[r2SCAN+D3(BJ)] monoclinic O₄S₃SeTe₄ [No. 8]: hole effective mass mh* harmonically averaged over directions = 0.760 m₀, maximum zone-centre vibrational frequency of the computational cell = 626.6 1/cm, TeOSe–TeOS mixing energy (P21/m endmembers as reference) = 1.431 meV atom⁻¹
[DFT-r2SCAN] trigonal Ca₃SSe₂ [No. 164]: hole effective mass mh* harmonically averaged over directions = 0.481 m₀
[r2SCAN-L] monoclinic ordered In₀.₂Al₀.₈Sb₀.₈As₀.₂ [No. 8]: hole effective mass mh* harmonically averaged over directions = 0.201 m₀
[rSCAN] Pb2TeBrCl [C2/m]: hole effective mass mh* harmonically averaged over directions = 0.903 m₀
[DFT-r2SCAN] monoclinic CaPb₄S₃Se₂ [No. 12] (remark: doubtful: two programs disagree under PBEsol): hole effective mass mh* harmonically averaged over directions = 0.346 m₀
[TASK] Be3HgS4 [P-43m]: hole effective mass mh* harmonically averaged over directions = 0.539 m₀
[revTPSS] tetragonal ordered Mg₀.₅Cd₀.₂₅Zn₀.₂₅O [No. 115] (remark: doubtful): hole effective mass mh* harmonically averaged over directions = 0.679 m₀
[DFT-PBEsol] monoclinic ordered YAl₀.₅In₀.₅O₃ [No. 14] (remark: doubtful): hole effective mass mh* harmonically averaged over directions = 2.368 m₀
[DFT-PBEsol] monoclinic ordered FrAu₃Se₁.₅S₀.₅ [No. 8]: hole effective mass mh* harmonically averaged over directions = 0.457 m₀, isotropic shear modulus μ (Hill approximation) = 5.40 GPa, Hill-averaged Young's modulus = 14.09 GPa, maximum zone-centre vibrational frequency of the computational cell = 333.6 1/cm, FrAu₃Se₂–FrAu₃S₂ mixing energy (P3̄m1 endmembers as reference) = 1.005 meV atom⁻¹, Poisson's ratio (Voigt–Reuss–Hill average) = 0.305
[mBEEF] orthorhombic HfO₈SiSn₂ [No. 44]: hole effective mass mh* harmonically averaged over directions = 1.616 m₀
[r2SCAN+D3(BJ)-ATM] monoclinic Cl₄PoTe₃ [No. 8] (remark: doubtful): hole effective mass mh* harmonically averaged over directions = 1.862 m₀
[DFT-r2SCAN] monoclinic ordered Mg₁.₅Zn₀.₅GeO₄ [No. 8] (remark: doubtful): hole effective mass mh* harmonically averaged over directions = 2.177 m₀
[DFT-PBEsol] rhombohedral MnO₃Pt [No. 148] (remark: doubtful): hole effective mass mh* harmonically averaged over directions = 1.662 m₀
[mBJ] tetragonal GeIn₂Te [No. 122]: hole effective mass mh* harmonically averaged over directions = 0.092 m₀
[DFT (LDA)] cubic BiRb₃Se₄ [No. 217] (remark: doubtful): hole effective mass mh* harmonically averaged over directions = 1.544 m₀
[DFT-PBEsol] CdGaPSe [R3m]: hole effective mass mh* harmonically averaged over directions = 0.154 m₀, isotropic shear modulus μ (Hill approximation) = 29.80 GPa, Hill-averaged Young's modulus = 77.69 GPa, stiffness matrix element C11 = 105.9 GPa, stiffness matrix element C12 = 40.34 GPa
[DFT-r2SCAN] hexagonal N₂WZn [No. 194]: hole effective mass mh* harmonically averaged over directions = 0.644 m₀
[DFT-r2SCAN] rhombohedral CdGaSbSe [No. 160]: hole effective mass mh* harmonically averaged over directions = 0.097 m₀
[EV93] orthorhombic Ca₂O₃Zn [No. 71] (remark: doubtful): hole effective mass mh* harmonically averaged over directions = 1.230 m₀
[DFT-PBEsol] orthorhombic BaC₄Mg [No. 65] (remark: doubtful: two programs disagree under PBEsol): hole effective mass mh* harmonically averaged over directions = 1.371 m₀
[DFT-r2SCAN] AgAuI2 [P63/mmc] (remark: doubtful): hole effective mass mh* harmonically averaged over directions = 0.862 m₀
[WC+SOC] rhombohedral ordered Sn₀.₅Ge₀.₅S₀.₅Se₀.₅ [No. 160] (remark: doubtful: the gap is so narrow that the bands may be inverted): hole effective mass mh* harmonically averaged over directions = 0.298 m₀
[MGGAC] BaSr2CaTe4 [P2/m]: hole effective mass mh* harmonically averaged over directions = 0.445 m₀
[TASK] trigonal GaHLiSb [No. 156]: hole effective mass mh* harmonically averaged over directions = 0.180 m₀